Task: estimate the HSE03 result for the (110) surface of MgNb2Ir3 (P4/mmm) (4.1 Å film).
Answer: computed bandgap 0.00 eV

Q: What does DFT (PBEsol) give for a neutral P-on-As antisite in Zr2NiAsP (P63/mmc) (30-atom cell, from the pure elements)?
A: The formation energy E_f is -0.67 eV.

Task: estimate the BEEF-vdW result for the (100) surface of Ni3Cu4 (C2/m) (4.1 Å film).
Answer: net magnetic moment μ 0.14 μ_B/atom

Task: estimate the DFT (PBEsol) result for Y3MnAl3Ge2 (P-62m).
Answer: density 5.308 g/cc, mean nearest-neighbor separation 2.712 Å, unit cell dimension a 6.890 Å, length of lattice vector c 4.170 Å and average distance between Ge and its 9 nearest neighbours 2.871 Å

Q: What does rVV10 give for a sheet of NbTe2 (P63/mmc) (2 layers)?
A: The cleavage energy E_cl is 0.54 J m-2.

Q: What does r2SCAN+SOC give for Ca_Ga^{×} (4-fold site) in Ga2ZnAuCa (Imm2) (25-atom cell, chemical potentials of the pure elements) (remark: doubtful: it includes the strain energy of another functional's geometry)?
A: The formation energy E_f is 0.75 eV.

Q: What does r2SCAN meta-GGA give for the (0 1 0) surface of PtNbGe (Pnma) (t_film = 9.8 Å)?
A: The electron work function is 4.56 eV.

Task: estimate the PBEsol+DMFT result for v_Ni^{×} (site 3 of 5) in Ni14MnAs (P4/mmm) (32-atom simulation cell).
Answer: highest long-lived on-site d-electron moment in the paramagnetic (PM) phase 3.562 Bohr magnetons and largest instantaneous d-shell magnetic moment 3.716 Bohr magnetons

Task: estimate the DFT (PBEsol) result for Ge_N in β-SrCN2 (substitution level 1/16).
Answer: substitutional energy 4.87 eV

Q: What does r2SCAN meta-GGA give for a neutral Hf-on-Al antisite in Hf3Rh2NiInAl2 (Cm) (27-atom cell) (remark: doubtful: the result may have an error that comes from the set-up or the analysis)?
A: The average nearest-neighbor outward relaxation at the defect site is 0.155 Å.

Q: What does DFT-LDA give for Al4ZnNi (I41/amd)?
A: The DOS within ~0.4 eV of E_F is 0.303 states/eV per atom.

Task: estimate the DFT (PBEsol) result for N_S (4-fold site) in MnSc2S4 (C2/m) (substitution level 1/16) (remark: doubtful: the moment doesn't fit the electron count, so bands are partly filled on this k-mesh).
Answer: total spin magnetic moment of the cell 0.574 Bohr magnetons and maximum atom-resolved spin moment 3.940 Bohr magnetons

Task: estimate the rVV10 result for TlKI2 (R-3m).
Answer: computed maximum bandgap in the neighbourhood of the Fermi energy 2.736 eV and computed occupied-unoccupied gap 2.736 eV

Q: What does MS0 give for Al3Zr12Mg (P4/mmm)?
A: The DOS within ~0.4 eV of E_F is 0.851 states/eV per atom.

Task: estimate the WC result for CrMnCoSi (F-43m) (remark: doubtful).
Answer: net magnetic moment μ 0.50 μ_B/atom

Q: What does WC give for v_Ir^{×} in IrCa2B (R3m) (28-atom cell, chemical potentials of the pure elements) (remark: doubtful: it includes the strain energy of another functional's geometry)?
A: The formation energy E_f is 2.27 eV.

Task: estimate the HSE06+D3 result for an atomically thin sheet of ScSb5Se6Te3 (Cm) (layer count 2).
Answer: computed minimum vertical band gap 0.626 eV

Q: What does TM give for PtCo5RhIrRu2 (Cm)?
A: The net magnetic moment μ is 0.83 μ_B/atom.

Task: estimate the mTASK result for the (001) surface of PuSb (Fm-3m) (12.3 Å film).
Answer: electron work function 3.84 eV

Q: What does r2SCAN+SOC give for Cl_O (site 3 of 3) in Ca6O5F (C2/m) (substitution level 1/15)?
A: The DOS within ~0.4 eV of E_F is 0.225 states/eV per atom.

Q: What does HISS give for the (11-20) surface of Ga3Co4Mg (R-3m) (t_film = 10.1 Å)?
A: The computed bandgap is 0.00 eV.

Task: estimate the BEEF-vdW result for RuSc5 (P-1).
Answer: volume per atom 22.0 Å³ per atom

Task: estimate the PET-OMAD-S (machine-learned potential) result for the (1 0 0) surface of ZnAu2MgBa (I-4m2) (t_film = 6.5 Å).
Answer: γ_surf 0.74 J m-2

Q: What does DFT (PBEsol) give for Pt_V in V2Ba3O8 (R-3m) (substitution level 1/4)?
A: The total spin magnetic moment of the cell is 1 Bohr magnetons and the maximum atom-resolved spin moment is 0.300 Bohr magnetons.